{"formula": "beta-Si3N4", "sg": "P63/m", "case": "As on N's site, charge -3, spin 1/2, on the N site with 3 Si at a mean 1.74 Å, about C1 symmetry, nucleus: N with 3 Si at 1.70 to 1.82 Å, 4.11 Å from the atom with the most spin", "xc": "DFT-HSE06", "remark": "this charge is never the stable one", "smallest-magnitude principal value of the ¹⁴N hyperfine tensor [MHz]": 15.6, "¹⁴N A-tensor eigenvalue of intermediate magnitude [MHz]": 15.7, "A(¹⁴N) principal value (largest in magnitude) [MHz]": 22.4, "part of the ¹⁴N hyperfine constant a_iso due to core-electron spin polarization [MHz]": -1.83}
{"formula": "wurtzite GaN", "sg": "#186", "case": "Ga monovacancy (V_Ga), charge 0, spin 3/2, about C3v symmetry, nucleus: N with 3 Ga at 1.92 Å, with the most spin, mean of 4 alike", "xc": "DFT-HSE06", "smallest-magnitude principal value of the ¹⁴N hyperfine tensor [MHz]": 2.21, "¹⁴N A-tensor eigenvalue of intermediate magnitude [MHz]": 2.23, "A(¹⁴N) principal value (largest in magnitude) [MHz]": 33.6, "part of the ¹⁴N hyperfine constant a_iso due to core-electron spin polarization [MHz]": -10.8}